formula & symmetry & case & functional & remark & result \\
\hline
polar Pca2₁ Hf0.5Zr0.5O2 with cation-site La and anion-site H fractions of 3.12% and 1.56% respectively & - & stress-free, one quasi-random Zr16Hf15LaO63H cell, single domain, axis 1 the long one and 3 along the polarization as counted from fluorite & r²SCAN & not checked against measurements & piezoelectric constant d33 -1.9 pm/V; piezoelectric constant d31 -4.0 pm/V; piezoelectric constant d32 -2.2 pm/V; piezoelectric constant d15 -3.7 pm/V; piezoelectric constant d24 7.1 pm/V; piezoelectric constant d33,f of a clamped film (along c) -3.69 pm/V \\
amorphous indium zinc oxide with an atomic In:Zn ratio of 2:1 & - & In atom (neighbours O at 2.08, 2.11, 2.14, 2.29, 2.38 and 2.53 Å; nearest metal In at 3.15 Å; 2.24 Å from the defect) at an O vacancy (charge +2; the missing O was bonded to 3 In; nearest metals In at 2.0 Å, In at 2.0 Å, In at 2.2 Å, In at 3.4 Å and In at 3.4 Å) & HSE06 on r²SCAN geometries & such values missed their lab check, which had only other elements; a learned potential made the glass & quadrupole coupling C_Q of ¹¹⁵In 224 MHz; field-gradient asymmetry η 0.58 \\
amorphous InGaZnO4 of low density (5.24 g/cm³) & - & O atom (neighbours Ga at 1.86 Å (which has 4 O), Ga at 1.90 Å (4 O), Zn at 2.03 Å (4 O), Zn at 2.27 Å (4 O)), defect-free, quenched sample 7, 1 eV broadening, energy scale calibrated to ZnO's measured peak & LAK with a full core hole on r²SCAN geometries & not checked against measurements; a learned potential made the glass & peak cross-section of the O K-edge absorption (1st of 3 peaks) 1.33 Mb; peak cross-section of the O K-edge absorption (2nd of 3 peaks) 0.97 Mb; peak cross-section of the O K-edge absorption (3rd of 3 peaks) 0.34 Mb \\
AuAl2 & Fm-3m & vanadium diffusion via vacancies, on Al's site, paired with a vacancy of Al, rich limits set by the pure elements or spontaneous vacancies, ignoring other compounds & PBEsol on r²SCAN geometries & the same calculation in r2SCAN missed its lab check; diffusion in real samples may be far faster & activation energy of diffusion with equilibrium vacancies (Au-rich) 2.18 eV; activation energy of diffusion with equilibrium vacancies (Al-rich) 2.86 eV \\
aqueous H2O2 oxidizing the Si-Si bond of the silicon model cluster SiH3-SiH3 & - & 6 further explicit waters, etchant at 1 mol/L, a second alternative to the lowest path found, multistep oxidation & PBE0-D3(BJ)/SMD//B3LYP-D4 & this method missed its lab check & Gibbs energy barrier at 25 °C (largest rise from the reactants or any minimum reached first) 113.6 kJ/mol \\
CdTe & F-43m & Na on Cd's site at the Te core of the Frank partial of interstitial type, Burgers vector 1/3⟨111⟩, line along ⟨110⟩, fault plane (111), lowest core structure found, one defect per 18.5 Å of line & HSE06 on r²SCAN geometries & the same calculation in r2SCAN missed its lab check in Si; includes the potential of a charged line, which depends on the cell & binding energy to the dislocation (positive if they attract, Fermi level 0.33 eV above the valence band) 1.29 eV; binding energy to the dislocation (positive if they attract, Fermi level 1.44 eV above the valence band) 0.57 eV \\
Si(110) with adsorbed H covering the rest of the surface & - & band of the rock of SiH3 bonded to Si (mixed with the motion of the slab's own bonds; 2 modes per cell) at the reacting site after the step SiH3CH3(g) → SiH3* + CH3* (at two bonded surface atoms (bare Si and bare Si)), 1.3 nm² cell & GGA-PBEsol & not checked against measurements; the product may have lower forms; rough, from few k-points & infrared intensity (per cell, summed over both in-plane directions) 7.4 km/mol \\
amorphous Si3N4 with NH2 and NH surface densities of 4.3 and 4.3 nm⁻² & - & etch step (*N)SiF3 + HF(g) → *NH + SiF4(g) (HF breaking the last Si-N back bond, with a neighbouring group of the surface as the proton's relay; once the site has reacted with 2 HF), at the Si that starts bonded to F at 1.58, F at 1.58, F at 1.58 and N at 1.67 Å, whose 1.67 Å bond breaks, 1.16 nm² cell & r²SCAN+rVV10 & its edge-sharing tetrahedra may be unusually reactive; one patch of a glass that a learned potential made; one site of one small amorphous model; the surface is metastable, as it has a lower form & length of the new N-H bond in the product (shorter of two) 1.01 Å; length of the new N-H bond in the product (longer of two) 1.01 Å \\
amorphous Ga-Zn oxide (Ga:Zn = 1:1) & - & O atom (bonded to 1 Ga and 2 Zn; to 1 Ga and 3 Zn without the defect; 3.74 Å from the defect) at interstitial H (charge -1; as a hydroxyl; nearest metals Zn at 2.4 Å, Ga at 2.5 Å, Ga at 2.6 Å, Zn at 2.7 Å and Ga at 3.0 Å) & r²SCAN & not checked against measurements; a learned potential made the glass; metals trap two of the electrons; includes a lasting rearrangement of the glass; without the cell's charged background, about 0.2 eV higher per unit of positive charge; with the core hole its sign may differ & initial-state O 1s binding-energy shift (relative to its element's mean in the defect-free film) -0.36 eV; initial-state O 1s binding-energy shift (relative to the same atom without the defect) -0.19 eV \\
amorphous Al2O3 on amorphous In3GaZn2O8 & - & O atom (bonded to 1 H at 0.98 Å, 2 In at 2.11 to 2.26 Å and 1 Zn at 2.18 Å; bonded to the added H; 6.2 Å into the amorphous In3GaZn2O8 from the interface) at an O vacancy with added 2 H (charge +4; 6.8 Å into the amorphous In3GaZn2O8 from the interface) in a stack & r²SCAN ΔSCF on HSE06 geometries & atoms' shifts narrowly missed their lab check; one small model of the interface; includes a wider rearrangement of the stack; an unsure alignment; the passivant doesn't stay bonded at the defect; the defect has rebonded away from its first site & core-level O 1s binding-energy shift (relative to the same atom without the defect) 2.54 eV \\
amorphous gallium zinc oxide with an atomic Ga:Zn ratio of 5:1 & - & Zn atom (neighbours O at 1.93, 1.93, 2.06 and 2.15 Å; nearest metal Ga at 3.09 Å; 2.27 Å from the defect) at an O vacancy (charge +2; the missing O was bonded to 3 Ga and 1 Zn; nearest metals Zn at 2.3 Å, Ga at 2.4 Å, Ga at 2.5 Å, Ga at 2.6 Å and Ga at 3.2 Å) & HSE06 ΔSCF on r²SCAN geometries & not checked against measurements; a learned potential made the glass; includes a lasting rearrangement of the glass; without the cell's charged background, about 0.2 eV higher per unit of positive charge & core-level Zn 2p binding-energy shift (relative to its element's mean in the defect-free film) 0.60 eV \\
Ge vacancy near the SiO2 interface with fully relaxed (001)-oriented Si0.25Ge0.75 & - & 4.7 Å into the Si0.25Ge0.75 from interface 2, at a site bonded to 3 Ge + 1 Si & r²SCAN & one site in one model; a nearby site is lower; a lower state of another sort isn't counted; includes a wider rearrangement of the stack; the carrier is trapped on other atoms nearby; the same calculation in HSE06 missed its lab check & effective correlation energy U (charge +1) 0.15 eV \\